DFT results

When a sheet of germanium monoselenide (on the lattice of GeTe) is calculated with PET-OMAD-S (machine-learned potential) (remark: without LO-TO splitting), the maximum zone-center phonon frequency (no LO-TO splitting) is 228 cm^-1.

When hexagonal LiNaTe₂ (P6₃/mmc) (+1.5% biaxial strain in the (0001) plane, other dimensions held) is calculated with DFT-PBEsol, the mean NN distance is 3.004 angstrom, the shortest Li–neighbor distance in the first coordination shell is 3.100 angstrom and the longest Li bond length in the first coordination shell is 3.100 angstrom.

We ran SevenNet-l3i5 (machine-learned potential) on trigonal Sn₆CuNi₅ (P3̄m1) and found that its average volume per atom is 17.6 Å³/atom.

We ran DFT-PBEsol on monoclinic Ga₂CdLi (P2/m) and found that its density of states within about 0.4 eV of the Fermi energy is 0.328 states/eV per atom.

When K5Cl4I (R-3m) is calculated with DFT-PBEsol, the static ε_r is 5.4.

We ran MACE-MPA-0 (machine-learned potential) on tetragonal TiZr₃Se₈ (I4̄2m) and found that its frequency of the lowest Γ-point optical mode (negative values denote imaginary frequencies) is 12.42 cm^-1.

We ran PBE+D3(BJ) on monoclinic AsVSe₂Te₂ (P2/m) and found that its density of states within about 0.4 eV of the Fermi energy is 0.464 states/eV per atom and its maximum local spin moment is 1.040 Bohr magnetons.

When tetragonal Zr₂CN (P4/mmm) is calculated with PET-MAD-S 1.6 (machine-learned potential), the ΔH_f is -1.57 eV atom⁻¹.

We ran DFT (LDA) on orthorhombic zirconium titanate (Cmmm) (+1.6% biaxial strain in the (100) plane) and found that its average volume per atom is 11.5 Å³/atom.

We ran GFN1-xTB (tight binding) on α-Sn (Fd-3m) and found that its shear modulus (VRH average) is 17.07 GPa, its Hill-averaged Young's modulus is 46.70 GPa, its single-crystal elastic constant C11 is 74.56 GPa, its single-crystal elastic constant C12 is 50.92 GPa, its single-crystal elastic constant C44 is 21.84 GPa and its ν_VRH is 0.368. In the lab, it shows a C11 of 69 GPa (gray tin, 300 K), a C12 of 29 GPa (diamond) and a C44 of 36.2 GPa (semiconducting form). In the lab, Sn (I41/amd) shows a Young's modulus of 50 GPa (293 K, annealed) and a Poisson's ratio of 0.33 (293 K, annealed). In the lab, Sn (β (tetragonal), I41/amd) shows a shear modulus of 20.6 GPa.

We ran DFT-PBEsol on L10 MnGa (P4/mmm) (spins alternating (100) planes) and found that its density of states within about 0.4 eV of the Fermi energy is 0.953 states/eV per atom, its maximum local spin moment is 2.443 Bohr magnetons and its ΔE vs. FM start is 213.2 meV per Mn atom.

We ran PET-MAD-S 1.6 (machine-learned potential) on cubic InLiRbCsCl₆ (F4̄3m) and found that its ΔH_f is -1.95 eV atom⁻¹.

We ran PET-OMat-S (machine-learned potential) on cubic PtMn₃ (Pm3̄m) (remark: not the ground state) and found that its longitudinal wave speed c_L in a polycrystal is 5.309 km/s, its aggregate shear-wave velocity V_S is 2.745 km/s and its Debye temperature from elastic constants is 388.2 K.

We ran r2SCAN+D3(BJ) on orthorhombic Sn₂GeSi (Pmm2) (-1.5% biaxial strain in the (001) plane) (remark: doubtful) and found that its density of states within about 0.2 eV of the Fermi energy is 0.034 states/eV per atom.

When a sheet of InBi₂SbTe₆ is calculated with PBE+D4 (remark: doubtful), the EA is 4.58 eV.

When orthorhombic PtCoRuSi₆ (Imm2) (-0.75% biaxial strain in the (100) plane) is calculated with DFT-PBE, the average volume per atom is 14.4 Å³/atom.